Simulation summary

Q: What does DFT-r2SCAN give for the (110) surface of CaGa4O7 (C2/c) (ending in O over Ga and O, from the bulk band edges)?
A: The ionization potential is 6.88 eV.

Q: What does DFT-HSE06 give for a (112̄0)-oriented rhombohedral AsGaSZn surface (R3m) (outermost layer AsGaSZn, subsurface AsGaSZn, from the bulk band edges)?
A: The ionization potential is 5.53 eV.

Task: estimate the DFT-HSE06 result for the (010) surface of BaNb2N4 (Cc) (ending in N over Nb, from the bulk band edges).
Answer: ionization potential 5.14 eV

Task: estimate the DFT-r2SCAN result for a (100)-oriented cubic double perovskite AlO₆Sr₂Ta surface (outermost layer Sr₂O₂, subsurface AlTaO₄, from the bulk band edges).
Answer: ionization potential 4.16 eV

Q: What does r2SCAN+rVV10 give for a (001)-oriented tetragonal Ba₄Ga₄Se₁₂Sn surface (P4̄2₁c) (outermost layer 2 Se, subsurface 2 Se, from the bulk band edges)?
A: The ionization potential is 5.96 eV.

Q: What does r2SCAN+rVV10 give for a (041)-oriented orthorhombic Al₂As₆Sr₅ surface (Pbam) (outermost layer Al, subsurface As, from the bulk band edges)?
A: The ionization potential is 3.62 eV.

Q: What does DFT-r2SCAN give for a (110)-oriented orthorhombic CdK₂Pb surface (Cmcm) (outermost layer K, subsurface Pb, from the bulk band edges)?
A: The ionization potential is 2.17 eV.

Q: What does DFT-HSE06 give for a (102̄)-oriented monoclinic BaF₇FeMn surface (P2₁/c) (outermost layer F, subsurface F, F and F, from the bulk band edges)?
A: The ionization potential is 7.17 eV.

Q: What does DFT-HSE06 give for a (010)-oriented monoclinic AsK₃S₁₁Ta₂ surface (Cc) (outermost layer half a plane of K, subsurface S, half a plane of K and S, from the bulk band edges)?
A: The ionization potential is 4.94 eV.

Task: estimate the r2SCAN+rVV10 result for the (101) surface of In2SnTe (I-42d) (ending in half a plane of In over Sn, from the bulk band edges).
Answer: ionization potential 4.42 eV

Task: estimate the DFT-r2SCAN result for a (102)-oriented tetragonal Be₃O₄Zn surface (I4̄2m) (outermost layer O, subsurface ZnBe₃O₂, from the bulk band edges).
Answer: ionization potential 6.82 eV

Q: What does DFT-HSE06 give for a (011)-oriented monoclinic Ag₂O₈P₂V surface (P2₁/c) (outermost layer Ag (out of Ag₂O), subsurface half a plane of O, half a plane of O, AgO (out of Ag₂O) and O, from the bulk band edges)?
A: The ionization potential is 7.11 eV.

Q: What does DFT-HSE06 give for the (010) surface of MgZn3O4 (Cm) (ending in MgZn3O4 over MgZn3O4, from the bulk band edges)?
A: The ionization potential is 6.81 eV.

Task: estimate the DFT-r2SCAN result for the (013) surface of CaFeOSe (Pnma) (ending in O over Fe, from the bulk band edges).
Answer: ionization potential 4.01 eV

Task: estimate the DFT-HSE06 result for a (100)-oriented cubic AlBa₂O₆Sb surface (Fm3̄m) (outermost layer Ba₂O₂, subsurface AlSbO₄, from the bulk band edges).
Answer: ionization potential 4.15 eV

Task: estimate the DFT-HSE06 result for the (103) surface of AgCuHgSiSe4 (I-4) (ending in Ag over Se, from the bulk band edges).
Answer: ionization potential 5.79 eV

Q: What does DFT-r2SCAN give for a (001)-oriented tetragonal Ag₂O₇P₂Zn surface (P4₂/mnm) (outermost layer half a plane of Ag, subsurface 7 O, from the bulk band edges)?
A: The ionization potential is 5.43 eV.

Q: What does DFT-HSE06 give for a (110)-oriented orthorhombic Ge₃SnTe₄ surface (Pmn2₁) (outermost layer Te, subsurface Ge, from the bulk band edges)?
A: The ionization potential is 4.51 eV.

Task: estimate the DFT-HSE06 result for a (201̄)-oriented monoclinic La₂O₆S surface (C2/c) (outermost layer 2 O, subsurface O, from the bulk band edges).
Answer: ionization potential 7.24 eV

Task: estimate the r2SCAN+rVV10 result for a (110)-oriented cubic Al₄AsSb₃ surface (P4̄3m) (outermost layer Al₂SbAs, subsurface Al, from the bulk band edges).
Answer: ionization potential 5.08 eV

Task: estimate the DFT-HSE06 result for a (110)-oriented monoclinic HfO₄V surface (C2/m) (outermost layer O, subsurface O and V, from the bulk band edges).
Answer: ionization potential 6.88 eV

Task: estimate the DFT-HSE06 result for a (001)-oriented orthorhombic F₅GaMg surface (C222₁) (outermost layer half a plane of F, subsurface F, from the bulk band edges).
Answer: ionization potential 12.01 eV

Task: estimate the DFT-HSE06 result for the (01-11) surface of Mg3Ta6O11 (P-3m1) (ending in Mg over Ta, from the bulk band edges).
Answer: ionization potential 2.64 eV

Q: What does DFT-r2SCAN give for a (0001)-oriented rhombohedral BaNi₄O₈ surface (R3̄m) (outermost layer half a plane of Ba, subsurface 4 O, from the bulk band edges)?
A: The ionization potential is 2.06 eV.